Simulation summary

Q: What does r2SCAN on HSE06 geometries give for Si_Hf-C_O in monoclinic HfO2 (P21/c) (charge -1, spin 1/2, on the O site with 4 Hf at a mean 2.20 Å, about C1 symmetry, nucleus: O with 1 Si at 1.66 Å and 2 Hf at 2.06 to 2.14 Å, 2.74 Å from the atom with the most spin) (remark: this charge is never the stable one)?
A: The ¹⁷O nuclear quadrupole coupling e²Qq/h is -2.07 MHz and the N↑ − N↓ in the atom's Voronoi cell is 0.015 electrons.

Task: estimate the r2SCAN result for a Ga atom (bonded to 5 O; to 4 O without the defect; 3.51 Å from the defect) at an O vacancy (charge +2; the missing O was bonded to 3 Ga; nearest metals Ga at 1.9 Å, Ga at 2.4 Å, Ga at 2.7 Å, Ga at 3.0 Å and Ga at 3.2 Å) in amorphous Ga2O3 (a-Ga2O3) (remark: not checked against measurements; a learned potential made the glass; without the cell's charged background, about 0.2 eV higher per unit of positive charge; with the core hole its sign may differ).
Answer: Ga 1s binding energy shift without final-state effects, relative to the Ga average in the defect-free film 0.39 eV and initial-state Ga 1s core-level shift (CLS) from the same atom's binding energy in the pristine structure 0.30 eV

Q: What does DD-PBE0 give for interstitial O in amorphous InGaZnO4 (cooled at 3 K/ps) (mean over sites) (remark: a learned potential made the glass; not checked against measurements; it may sooner change its charge at most sites; a lower hop is often missed)?
A: The lowest single-hop barrier (charge 0, the O-O bond passes to another pair of O) is 1.39 eV.

Task: estimate the HSE06 at r2SCAN's lattice result for Ga_In-C_O in bixbyite In2O3 (Ia-3) (charge +4, C1 symmetry, local vibrational mode: the 2nd highest of 3 found about its light atoms) (remark: its lab check passed, but had no case like this; the defect has a further local mode, which wasn't calculated).
Answer: harmonic vibrational frequency 1443 cm^-1

Task: estimate the r2SCAN ΔSCF on r2SCAN+rVV10 geometries result for a surface C atom (bonded to 3 H, and to C of the adsorbate; 2.0 Å above the adsorbate-free surface's top heavy atom) beside reacted InMe3 (split into C2H6In (on O) and C2H6 (with CH3 from the slab, with no bond to the surface)) on (101) face of alpha-cristobalite (SiO2) bearing 4.9 OCH3 groups per square nanometer (adsorbed at an areal density of 0.61/nm²) (remark: its lab check passed, but had no case like this; other products may be lower).
Answer: C 1s core-level binding energy (CLBE, from the surface's pre-adsorption vacuum level, aligned to one measured peak) 289.85 eV

Task: estimate the r2SCAN with a full core hole result for an O atom (neighbours Ga at 1.82 Å (which has 4 O), In at 2.11 Å (6 O), In at 2.19 Å (5 O)) in amorphous In-Ga-Zn oxide (In:Ga:Zn = 3:1:1) (defect-free, quenched sample 7, 1 eV broadening, energy scale calibrated to ZnO's measured peak) (remark: not checked against measurements; a learned potential made the glass).
Answer: O K-edge XAS peak cross-section (1st of 2 peaks) 1.27 Mb and peak absorption cross section at the oxygen K edge (2nd peak out of 2) 0.36 Mb

Q: What does LAK on r2SCAN geometries give for a Zn atom (bonded to 4 O; 3.89 Å from the defect) at an O vacancy (charge 0; the missing O was bonded to 2 Ga and 2 Zn; nearest metals Ga at 1.5 Å, Ga at 1.6 Å, Zn at 2.5 Å, Zn at 2.8 Å and Zn at 3.3 Å) in non-crystalline In–Ga–Zn oxide with [In]:[Ga]:[Zn] = 1:1:4 (remark: such values missed their lab check; a learned potential made the glass; includes a lasting rearrangement of the glass)?
A: The ⁶⁷Zn NMR quadrupolar coupling parameter C_Q is -11.4 MHz.

Task: estimate the RPBE ΔSCF on r2SCAN+rVV10 geometries result for a C atom (bonded to 4 C) of intact adsorbed tBuCOOH on clean Co(0001) (adsorbed at an areal density of 1.19/nm²) (remark: not checked against measurements; the hole is probably overscreened in this small cell; a charge-transfer final state, so the main line may lie higher).
Answer: core-level C 1s binding-energy shift (relative to C bonded to 4 C in gaseous tBuCOOH, after adding the adsorbate-free surface's work function) -0.31 eV

Task: estimate the r2SCAN result for an O atom (bonded to 2 Ga and 1 Zn; 3.78 Å from the defect) at an O vacancy holding two H (charge 0; as two H on metals; the missing O was bonded to 2 Ga and 1 Zn; nearest metals Ga at 1.7 Å, Ga at 2.9 Å, Ga at 3.1 Å, Zn at 3.6 Å and Ga at 3.7 Å) in amorphous GaZnO_x (Ga/Zn = 1/1) (remark: such values missed their lab check; a learned potential made the glass; includes a lasting rearrangement of the glass).
Answer: ¹⁷O C_Q 5.28 MHz and η (EFG) 0.05

Task: estimate the G0W0@ωB97X-D3(BJ)//ωB97X-D3(BJ) result for gaseous CoCl2(thf) (name: dichloro(tetrahydrofuran)cobalt) (remark: not checked against measurements).
Answer: EB of occupied level 13 (numbered from the HOMO, degenerate levels grouped) 12.0 eV, EB of occupied level 14 (numbered from the HOMO, degenerate levels grouped) 12.8 eV, EB of occupied level 15 (numbered from the HOMO, degenerate levels grouped) 12.8 eV, EB of occupied level 16 (numbered from the HOMO, degenerate levels grouped) 13.1 eV, EB of occupied level 17 (numbered from the HOMO, degenerate levels grouped) 13.2 eV and EB of occupied level 18 (numbered from the HOMO, degenerate levels grouped) 13.4 eV

Q: What does ωB97X-D3(BJ) give for the gas-phase silylation Ni(CH2CHCH2)Cp + Si2Cl6 → Ni(SiCl3)Cp + SiCl3CH2CHCH2?
A: The r_Si–C (new bond in product 2) is 1.85 Å, the Mayer bond index for the Si-C bond formed in the second product is 1.10 and the charge on the silicon centre in the second product by Hirshfeld partitioning is 0.36 e.

Task: estimate the ωB97M-V//ωB97X-D3(BJ) result for Ga(CH3)3 + (CH3)3CNH2 → Ga((CH3)3CNH)(CH3)2 + CH4 (protonolysis, gas phase) (remark: this method missed its lab check on activation energies).
Answer: enthalpic barrier at 298 K from infinitely separated reactants along the singlet reaction path 61.0 kJ/mol